Simulation summary

* clean W(110), HfCl4 adsorbed on a full inhibitor layer of trimethoxy(phenyl)silane (bound by SiPh(OMe)3 → SiC9H13O3* + ½ H2; 1.3 per nm²), less one molecule per cell,, in-plane cell area 1.48 nm²: transition-state theory on optB88-vdW//r²SCAN+rVV10 (remark: not checked against measurements; with estimated vibrations) Arrhenius parameter E_a of molecular desorption at 250 °C 2.71 eV, base-10 logarithm of the rate constant for desorption of the intact molecule in s⁻¹ at 150 °C -13.9, base-10 logarithm of the rate constant for desorption of the intact molecule in s⁻¹ at 250 °C -7.8, base-10 logarithm of the rate constant for desorption of the intact molecule in s⁻¹ at 350 °C -3.6
* NH2-terminated α-cristobalite SiO2(101) (4.9 NH2/nm²), (dimethylamino)trimethylsilane adsorbed, in-plane cell area 1.63 nm²: transition-state theory on r²SCAN+rVV10 (remark: not checked against measurements; the slab has a lower form; the surface is metastable, as it has a lower form) Arrhenius parameter E_a of molecular desorption at 250 °C 0.55 eV, log10 of the pre-exponential factor for molecular desorption in s⁻¹ at 250 °C 17.1, base-10 logarithm of the rate constant for desorption of the intact molecule in s⁻¹ at 150 °C 10.6, base-10 logarithm of the rate constant for desorption of the intact molecule in s⁻¹ at 250 °C 11.8, base-10 logarithm of the rate constant for desorption of the intact molecule in s⁻¹ at 350 °C 12.7
* clean Ru(0001), 1-octanethiol adsorbed, in-plane cell area 1.57 nm²: transition-state theory on optB88-vdW//r²SCAN+rVV10 (remark: not checked against measurements; crowded by its periodic images) Arrhenius parameter E_a of molecular desorption at 250 °C 2.27 eV, base-10 logarithm of the rate constant for desorption of the intact molecule in s⁻¹ at 150 °C -6.8, base-10 logarithm of the rate constant for desorption of the intact molecule in s⁻¹ at 250 °C -1.6, base-10 logarithm of the rate constant for desorption of the intact molecule in s⁻¹ at 350 °C 1.9, base-10 logarithm of the rate constant for desorption of the intact molecule in s⁻¹ at 450 °C 4.4
* amorphous Si3N4 with 4.3 NH2 and 4.3 NH per nm², tetraisopropoxohafnium adsorbed on a full inhibitor layer of acetylacetone (enol) (bound by Hacac + NH2* → C5H7O2* + NH3; 3.4 per nm²), 1.16 nm² cell: transition-state theory on optB88-vdW//r²SCAN+rVV10 (remark: not checked against measurements; crowded by its periodic images; one patch of a glass that a learned potential made; the slab has a lower form; with estimated vibrations) Arrhenius parameter E_a of molecular desorption at 250 °C 1.64 eV, base-10 logarithm of the rate constant for desorption of the intact molecule in s⁻¹ at 150 °C 3.6, base-10 logarithm of the rate constant for desorption of the intact molecule in s⁻¹ at 250 °C 7.4, base-10 logarithm of the rate constant for desorption of the intact molecule in s⁻¹ at 350 °C 9.9
* OH-terminated amorphous Al2O3 (7.2 OH nm⁻²), MoO2Br2 adsorbed on a full inhibitor layer of bis(dimethylamino)dimethylsilane (bound by SiMe2(NMe2)2 + H* → SiC4H12N* + C2H7N; 1.8 per nm²), less one molecule per cell,, in-plane cell area 1.11 nm²: transition-state theory on r²SCAN+rVV10 (remark: not checked against measurements; one patch of a glass that a learned potential made; the slab has a lower form; with estimated vibrations) Arrhenius parameter E_a of molecular desorption at 400 °C 1.52 eV, log10 of the pre-exponential factor for molecular desorption in s⁻¹ at 400 °C 18.4, base-10 logarithm of the rate constant for desorption of the intact molecule in s⁻¹ at 250 °C 3.8, base-10 logarithm of the rate constant for desorption of the intact molecule in s⁻¹ at 400 °C 7.1, base-10 logarithm of the rate constant for desorption of the intact molecule in s⁻¹ at 550 °C 9.1
* OH-terminated amorphous HfO2 (6.7 OH nm⁻²), HfCl4 adsorbed on a full inhibitor layer of butylamine (bound by BuNH2 + OH* → C4H10N* + H2O; 4.2 per nm²), in-plane cell area 1.19 nm²: transition-state theory on optB88-vdW//r²SCAN+rVV10 (remark: not checked against measurements; it binds more strongly between the inhibitors; one patch of a glass that a learned potential made; rates may be too high at low temperature; with estimated vibrations) Arrhenius parameter E_a of molecular desorption at 250 °C 0.65 eV, base-10 logarithm of the rate constant for desorption of the intact molecule in s⁻¹ at 150 °C 10.9, base-10 logarithm of the rate constant for desorption of the intact molecule in s⁻¹ at 250 °C 12.4
* clean Mo(110), tricarbonyl(trimethylenemethane)ruthenium adsorbed on a full inhibitor layer of acetylacetone (enol) (bound by Hacac → C5H7O2* + ½ H2; 3.3 per nm²), less one molecule per cell,, in-plane cell area 1.54 nm²: transition-state theory on optB88-vdW//r²SCAN+rVV10 (remark: not checked against measurements; it binds more strongly between the inhibitors; rates may be too high at low temperature; with estimated vibrations) Arrhenius parameter E_a of molecular desorption at 250 °C 0.89 eV, base-10 logarithm of the rate constant for desorption of the intact molecule in s⁻¹ at 150 °C 9.3, base-10 logarithm of the rate constant for desorption of the intact molecule in s⁻¹ at 250 °C 11.4, base-10 logarithm of the rate constant for desorption of the intact molecule in s⁻¹ at 350 °C 12.8